Relaxed structures from a DFT study of interstitial Be at the As core of the 30° Shockley partial in BAs (F-43m)

They can include metastable forms and reference structures, such as a clean host or a free molecule. Learned potentials proposed many of the starting structures, and made any amorphous part.

The defect in the dipole's cell (As288B288Be), relaxed in r2SCAN:
577
Lattice="18.0959 -16.6167 0.8433 17.1672 16.6167 -0.6945 0 0 13.5337" pbc="T T T"
As 10.554 7.947 -0.27
B 12.529 8.633 -0.171
B 24.264 8.657 -0.205
B 14.585 3.109 -0.061
As 14.53 5.179 -0.117
As 20.402 5.182 -0.093
B 16.486 5.867 -0.093
B 22.341 5.883 -0.137
As 16.465 7.938 -0.106
As 22.322 7.947 -0.144
B 18.421 8.626 -0.1
As 12.545 10.718 -0.149
As 18.425 10.697 -0.076
B 14.522 11.397 -0.086
B 20.377 11.386 -0.093
As 18.515 2.416 -0.023
B 20.449 3.114 -0.048
As 14.568 13.472 -0.017
As 20.392 13.46 -0.048
B 16.542 14.167 0.008
B 18.602 0.344 0.062
B 12.816 0.352 0.092
B 11.018 -2.477 0.185
B 22.66 -2.406 0.221
As 9.116 -3.192 0.283
As 24.713 -5.854 0.376
B 9.049 -5.258 0.431
As 26.689 -3.018 0.42
As 7.087 -5.907 0.514
B 26.684 -5.131 0.469
B 5.163 -2.473 0.613
B 28.708 -2.375 0.774
As 5.257 -0.371 0.765
B 3.359 0.35 0.825
B 8.638 -0.889 1.007
As 34.768 -0.356 0.972
B 32.854 0.353 1.018
As 3.539 2.436 1.005
B 5.536 3.127 1.072
As 28.854 -0.295 1.156
As 5.589 5.2 1.15
B 29.115 3.185 1.295
As 29.14 5.234 1.323
B 7.579 5.851 1.312
B 25.254 5.918 1.444
B 9.567 8.658 1.387
As 9.623 2.338 1.464
As 27.182 2.524 1.486
As 11.555 5.158 1.49
As 23.324 5.198 1.541
As 13.513 7.939 1.538
As 25.242 7.968 1.453
As 21.439 2.423 1.644
B 11.595 3.07 1.558
B 23.363 3.131 1.582
As 17.472 5.174 1.608
B 13.525 5.857 1.555
B 19.418 5.865 1.599
As 19.394 7.93 1.588
B 15.481 8.626 1.582
B 21.337 8.62 1.56
As 15.492 10.703 1.608
As 21.333 10.679 1.583
B 17.455 11.392 1.627
B 21.538 0.351 1.726
As 15.581 2.412 1.657
B 17.524 3.105 1.656
As 17.492 13.467 1.688
B 19.449 14.163 1.681
B 17.747 -13.473 1.845
As 13.77 -0.364 1.799
As 19.607 -0.347 1.757
As 25.4 -0.293 1.751
B 9.778 0.25 1.796
B 15.693 0.342 1.763
As 15.79 -14.173 1.854
As 17.797 -11.402 1.906
B 19.759 -10.71 1.923
As 19.78 -8.636 1.947
B 15.869 -7.945 1.943
As 15.858 -5.878 1.93
B 17.803 -5.184 1.918
As 11.924 -3.144 1.935
As 17.762 -3.114 1.868
B 13.85 -2.436 1.875
B 19.704 -2.419 1.866
B 13.916 -10.698 1.957
As 13.923 -8.637 1.974
B 21.745 -7.948 1.989
As 21.741 -5.87 1.971
B 11.954 -5.211 1.982
B 23.703 -5.173 2.033
As 23.671 -3.092 1.963
B 25.622 -2.357 2.02
As 25.696 -8.663 2.135
B 10.027 -7.974 2.075
As 10.022 -5.923 2.094
Be 8.058 -2.491 2.109
As 27.679 -5.856 2.205
B 6.096 -5.245 2.232
B 27.168 0.571 2.173
As 6.067 -3.195 2.274
B 29.664 -5.195 2.375
As 29.705 -3.114 2.45
B 31.707 -2.441 2.526
As 2.376 -0.358 2.503
B 0.459 0.35 2.548
B 6.155 0.397 2.48
As 31.902 -0.356 2.696
As 7.959 -0.421 2.802
B 30.026 0.349 2.776
As 6.494 2.433 2.786
As 30.08 2.452 2.927
As 8.574 5.126 3.048
B 28.171 5.923 3.035
B 8.561 3.006 3.079
B 26.209 3.289 3.138
As 26.209 5.293 3.132
B 10.55 5.845 3.147
As 10.552 7.947 3.114
B 22.345 5.876 3.245
As 22.322 7.938 3.237
B 12.526 8.634 3.215
B 24.267 8.631 3.176
As 12.542 10.72 3.238
As 12.621 2.393 3.297
As 24.328 2.46 3.277
B 14.574 3.1 3.322
B 20.455 3.109 3.334
As 14.525 5.172 3.266
As 20.405 5.178 3.289
B 16.482 5.863 3.289
As 16.463 7.935 3.278
B 18.418 8.624 3.284
As 18.422 10.695 3.309
B 14.518 11.398 3.303
B 20.372 11.385 3.292
B 18.622 0.344 3.442
B 24.364 0.37 3.389
As 18.52 2.414 3.359
As 14.56 13.474 3.374
As 20.387 13.458 3.357
B 16.533 14.167 3.4
As 18.696 -14.176 3.525
B 20.67 -13.474 3.55
B 16.772 -2.423 3.546
As 10.844 -0.417 3.549
As 16.692 -0.352 3.462
As 22.481 -0.336 3.456
B 12.76 0.324 3.466
B 14.847 -13.465 3.574
As 14.881 -11.397 3.628
As 20.729 -11.401 3.616
B 16.831 -10.706 3.608
As 16.845 -8.636 3.63
B 18.799 -7.946 3.635
As 18.789 -5.874 3.62
B 14.877 -5.191 3.621
B 20.743 -5.184 3.642
As 14.839 -3.123 3.573
As 20.7 -3.112 3.584
B 22.646 -2.406 3.608
B 22.706 -10.719 3.678
As 11.008 -8.65 3.744
As 22.732 -8.637 3.698
B 12.949 -7.951 3.677
As 12.939 -5.89 3.666
B 10.952 -2.484 3.656
B 24.708 -7.954 3.793
As 24.715 -5.856 3.759
B 9.05 -5.269 3.819
B 26.69 -5.139 3.849
As 9.054 -3.227 3.834
As 26.704 -3.032 3.797
As 7.092 -5.929 3.887
B 5.155 -2.472 4.004
B 27.23 0.566 3.997
B 28.736 -2.392 4.135
As 5.226 -0.369 4.16
B 3.334 0.357 4.222
As 34.744 -0.355 4.384
As 28.986 -0.318 4.416
B 32.824 0.351 4.432
As 3.532 2.441 4.396
B 5.531 3.132 4.476
As 5.587 5.202 4.544
B 29.135 3.193 4.645
As 27.214 2.515 4.717
As 29.147 5.236 4.695
B 7.579 5.847 4.696
B 9.565 8.659 4.771
As 9.626 2.341 4.878
B 11.597 3.075 4.941
As 11.559 5.159 4.874
As 23.321 5.197 4.933
B 13.526 5.858 4.937
B 25.252 5.916 4.857
As 13.515 7.938 4.92
As 25.242 7.962 4.856
B 21.342 8.62 4.941
As 25.526 -0.279 5.011
As 15.583 2.411 5.036
As 21.434 2.422 5.036
B 17.525 3.105 5.037
B 23.357 3.131 4.973
As 17.473 5.175 4.989
B 19.419 5.865 4.98
As 19.396 7.932 4.97
B 15.481 8.625 4.965
As 15.492 10.7 4.991
As 21.337 10.682 4.963
B 17.454 11.389 5.011
B 15.698 0.341 5.134
B 21.519 0.35 5.135
As 17.488 13.463 5.075
B 19.438 14.16 5.069
As 15.782 -14.174 5.247
B 17.741 -13.473 5.236
As 13.778 -0.367 5.162
As 19.597 -0.348 5.16
B 9.835 0.29 5.25
As 17.794 -11.401 5.292
B 13.92 -10.696 5.336
B 19.757 -10.708 5.31
As 19.78 -8.634 5.332
B 15.871 -7.945 5.327
As 15.858 -5.878 5.314
B 17.803 -5.185 5.303
As 11.95 -3.155 5.324
As 17.76 -3.115 5.253
As 23.684 -3.081 5.34
B 13.865 -2.439 5.264
B 19.701 -2.42 5.253
As 13.926 -8.636 5.357
B 21.746 -7.945 5.375
As 21.744 -5.866 5.354
B 11.96 -5.221 5.368
B 23.71 -5.166 5.414
B 25.648 -2.345 5.383
As 25.696 -8.666 5.517
B 10.034 -7.998 5.46
As 10.032 -5.96 5.462
As 27.675 -5.854 5.592
B 6.112 -5.256 5.603
As 6.114 -3.205 5.646
B 8.059 -2.586 5.552
B 29.657 -5.189 5.764
As 29.692 -3.103 5.845
B 31.688 -2.434 5.919
As 8.043 -0.57 5.889
As 2.372 -0.361 5.891
B 6.225 0.335 5.86
B 0.469 0.352 5.932
As 31.803 -0.342 6.112
B 29.855 0.383 6.199
As 6.522 2.399 6.163
As 30.03 2.466 6.319
As 8.573 5.135 6.436
B 28.179 5.901 6.42
B 8.566 3.028 6.468
B 26.27 3.117 6.511
As 26.244 5.199 6.509
B 10.552 5.849 6.529
As 10.554 7.947 6.496
As 14.53 5.176 6.649
B 22.339 5.877 6.629
As 22.32 7.938 6.62
B 12.528 8.633 6.596
B 24.26 8.639 6.556
As 12.544 10.717 6.618
B 24.514 0.381 6.738
As 12.636 2.4 6.676
As 18.514 2.414 6.743
As 24.35 2.441 6.653
B 14.583 3.105 6.704
B 20.448 3.111 6.718
As 20.401 5.179 6.673
B 16.486 5.865 6.673
As 16.465 7.937 6.661
B 18.421 8.625 6.667
As 18.424 10.696 6.692
B 14.52 11.396 6.682
B 20.376 11.383 6.673
As 20.398 13.455 6.729
As 16.676 -0.353 6.848
As 22.562 -0.337 6.817
B 12.815 0.331 6.838
B 18.602 0.343 6.829
As 14.564 13.472 6.753
B 16.535 14.166 6.781
As 18.7 -14.174 6.911
B 20.672 -13.471 6.939
B 16.774 -2.424 6.934
As 10.925 -0.392 6.91
B 14.824 -13.471 6.963
As 14.872 -11.4 7.013
As 20.73 -11.4 7.002
B 16.826 -10.709 6.994
As 16.844 -8.638 7.015
B 18.799 -7.946 7.019
As 18.791 -5.873 7.004
B 14.876 -5.194 7.007
B 20.747 -5.181 7.026
As 14.844 -3.125 6.959
As 20.709 -3.107 6.965
B 10.952 -2.478 7.008
B 22.661 -2.407 6.987
B 22.706 -10.717 7.067
As 11.007 -8.665 7.132
As 22.732 -8.636 7.084
B 12.949 -7.96 7.063
As 12.939 -5.898 7.051
As 24.712 -5.854 7.143
B 24.707 -7.954 7.176
B 9.059 -5.31 7.169
B 26.684 -5.131 7.235
As 9.059 -3.289 7.16
As 26.688 -3.017 7.186
As 7.092 -5.935 7.266
B 5.175 -2.475 7.374
B 28.707 -2.375 7.54
As 5.227 -0.372 7.522
B 3.338 0.352 7.603
As 34.758 -0.356 7.751
B 32.848 0.353 7.793
As 3.542 2.436 7.778
As 28.853 -0.295 7.923
B 5.549 3.111 7.852
As 5.593 5.191 7.924
B 29.114 3.184 8.066
As 29.141 5.232 8.094
B 7.58 5.853 8.08
B 25.254 5.913 8.211
As 25.242 7.96 8.218
B 9.567 8.659 8.153
As 9.651 2.361 8.25
As 27.181 2.524 8.255
B 11.611 3.09 8.32
B 23.362 3.13 8.349
As 11.567 5.169 8.255
As 23.324 5.196 8.308
B 13.532 5.865 8.32
As 13.518 7.944 8.304
B 15.483 8.629 8.349
B 21.345 8.623 8.325
As 21.343 10.685 8.345
As 15.583 2.413 8.422
As 21.438 2.423 8.411
B 17.526 3.106 8.422
As 17.474 5.176 8.374
B 19.42 5.866 8.365
As 19.398 7.934 8.354
As 15.494 10.705 8.375
B 17.457 11.393 8.394
B 19.455 14.162 8.448
As 8.096 -0.571 8.5
As 19.606 -0.348 8.525
As 25.399 -0.293 8.519
B 15.695 0.342 8.529
B 21.537 0.351 8.494
As 17.495 13.467 8.457
As 15.787 -14.173 8.625
B 17.744 -13.472 8.617
As 17.769 -3.114 8.634
B 13.856 -2.435 8.641
B 19.708 -2.419 8.633
As 13.773 -0.362 8.557
B 9.911 0.309 8.553
As 17.795 -11.401 8.676
B 13.916 -10.701 8.726
B 19.757 -10.709 8.694
As 13.925 -8.641 8.742
As 19.78 -8.635 8.717
B 15.871 -7.946 8.711
As 15.86 -5.88 8.697
As 21.74 -5.869 8.739
B 11.956 -5.218 8.749
B 17.805 -5.184 8.687
As 11.931 -3.15 8.696
As 23.671 -3.092 8.73
B 10.03 -7.989 8.842
B 21.744 -7.946 8.759
As 10.027 -5.946 8.846
B 23.703 -5.173 8.8
B 8.075 -2.576 8.823
B 25.622 -2.357 8.787
As 25.695 -8.663 8.902
B 27.167 0.572 8.941
As 27.678 -5.856 8.972
B 6.12 -5.253 8.982
As 6.131 -3.201 9.015
B 29.663 -5.194 9.142
As 29.703 -3.114 9.217
B 6.353 0.311 9.19
B 31.703 -2.441 9.295
As 2.386 -0.361 9.279
B 0.465 0.349 9.324
As 31.897 -0.356 9.467
B 30.024 0.349 9.546
As 6.556 2.382 9.535
As 30.079 2.452 9.697
B 8.579 3.029 9.843
As 8.579 5.138 9.815
B 28.169 5.926 9.808
B 26.209 3.29 9.907
As 26.208 5.295 9.902
B 10.556 5.852 9.911
As 10.555 7.951 9.88
B 24.269 8.63 9.939
As 24.328 2.461 10.045
As 14.529 5.177 10.033
B 22.346 5.877 10.012
As 16.466 7.938 10.044
As 22.324 7.939 10.004
B 12.529 8.637 9.981
As 12.543 10.722 10.005
As 12.628 2.402 10.06
As 18.52 2.416 10.126
B 14.58 3.104 10.089
B 20.455 3.11 10.101
As 20.406 5.179 10.056
B 16.485 5.866 10.056
B 18.423 8.627 10.05
As 18.429 10.699 10.074
B 14.519 11.399 10.069
B 20.384 11.387 10.055
As 14.56 13.475 10.14
As 20.415 13.46 10.108
As 16.689 -0.351 10.229
As 22.481 -0.335 10.224
B 12.763 0.333 10.226
B 18.621 0.345 10.211
B 24.364 0.37 10.157
B 16.533 14.167 10.164
As 18.7 -14.176 10.295
B 14.846 -13.465 10.344
B 20.677 -13.477 10.32
As 14.853 -3.122 10.33
B 16.781 -2.422 10.31
As 10.843 -0.391 10.272
As 14.881 -11.397 10.397
As 20.732 -11.404 10.385
B 16.83 -10.706 10.378
B 22.71 -10.724 10.446
As 16.845 -8.636 10.399
B 12.95 -7.954 10.444
B 18.799 -7.945 10.403
As 12.941 -5.896 10.428
As 18.79 -5.874 10.388
B 14.879 -5.191 10.388
B 20.743 -5.183 10.41
As 20.702 -3.111 10.352
B 10.943 -2.464 10.379
B 22.647 -2.406 10.375
As 11.006 -8.644 10.517
As 22.734 -8.64 10.466
As 24.715 -5.856 10.526
B 9.039 -5.25 10.542
As 9.029 -3.195 10.496
B 24.708 -7.953 10.56
As 7.094 -5.932 10.649
B 26.69 -5.138 10.616
As 26.703 -3.032 10.564
B 5.206 -2.478 10.757
B 27.228 0.567 10.766
B 28.734 -2.392 10.903
As 5.351 -0.39 10.886
B 3.42 0.341 10.961
As 34.747 -0.356 11.152
As 28.983 -0.319 11.185
B 32.825 0.351 11.201
As 3.559 2.428 11.153
B 5.56 3.102 11.224
As 5.599 5.186 11.301
B 29.133 3.194 11.414
As 27.213 2.516 11.485
As 29.146 5.239 11.465
B 7.583 5.851 11.461
B 9.566 8.66 11.538
As 9.628 2.36 11.628
As 11.562 5.165 11.64
B 25.252 5.923 11.625
As 25.24 7.973 11.626
B 11.601 3.083 11.704
B 23.357 3.134 11.741
As 23.322 5.201 11.701
B 13.529 5.862 11.704
B 19.421 5.867 11.747
As 13.517 7.941 11.687
As 19.398 7.934 11.737
B 15.484 8.627 11.731
B 21.345 8.623 11.708
As 21.341 10.685 11.731
As 25.526 -0.279 11.778
As 15.584 2.415 11.804
As 21.435 2.424 11.803
B 17.527 3.107 11.805
As 17.474 5.177 11.757
As 15.496 10.702 11.756
B 17.459 11.392 11.775
As 17.496 13.466 11.832
B 19.451 14.162 11.821
As 13.768 -0.364 11.922
As 19.597 -0.347 11.928
B 9.838 0.307 11.932
B 15.695 0.346 11.907
B 21.519 0.351 11.902
As 15.783 -14.174 12.014
B 17.743 -13.473 12.003
As 11.969 -3.154 12.043
As 17.761 -3.114 12.02
B 13.875 -2.434 12.009
B 19.702 -2.419 12.021
As 17.795 -11.401 12.059
B 13.919 -10.695 12.105
B 19.758 -10.709 12.076
As 13.925 -8.635 12.125
As 19.781 -8.634 12.099
B 15.87 -7.944 12.094
B 21.746 -7.944 12.14
As 15.858 -5.877 12.081
As 21.744 -5.865 12.121
B 11.962 -5.216 12.125
B 17.803 -5.184 12.07
As 23.684 -3.081 12.108
B 10.023 -7.967 12.228
As 10.019 -5.908 12.223
B 23.71 -5.166 12.181
B 8.06 -2.583 12.197
B 25.647 -2.344 12.15
As 25.696 -8.663 12.285
As 27.675 -5.854 12.359
B 6.118 -5.253 12.369
As 6.124 -3.207 12.413
B 29.658 -5.189 12.531
As 29.692 -3.103 12.612
As 8.095 -0.585 12.604
As 2.413 -0.361 12.637
B 6.272 0.326 12.643
B 31.688 -2.434 12.685
B 0.496 0.35 12.686
As 31.803 -0.342 12.878
As 6.533 2.392 12.932
B 29.855 0.383 12.965
As 30.031 2.465 13.085
B 8.563 3.027 13.226
As 8.575 5.137 13.201
B 28.176 5.912 13.185
B 26.27 3.12 13.278
As 26.243 5.204 13.277
B 10.552 5.848 13.296
As 12.634 2.411 13.445
As 24.35 2.443 13.42
B 24.515 0.383 13.505
As 10.929 -0.406 13.591
As 16.675 -0.351 13.616
As 22.563 -0.336 13.584
As 18.709 -14.176 13.671
B 14.824 -13.471 13.729
B 20.681 -13.478 13.694
As 14.836 -3.123 13.721
As 20.708 -3.107 13.733
B 16.768 -2.423 13.698
As 14.873 -11.4 13.78
As 20.735 -11.404 13.763
B 16.826 -10.709 13.76
B 22.71 -10.721 13.822
As 16.844 -8.637 13.781
As 22.734 -8.638 13.846
B 12.946 -7.954 13.828
B 18.799 -7.945 13.785
As 12.934 -5.891 13.816
As 18.791 -5.873 13.771
B 14.873 -5.191 13.771
B 20.746 -5.181 13.792
As 11.001 -8.648 13.897
B 24.708 -7.953 13.942
